DFT results

Within r2SCAN+rVV10, NbAg3 in P4/nmm is found to have a theoretical energy gap of 0.00 eV.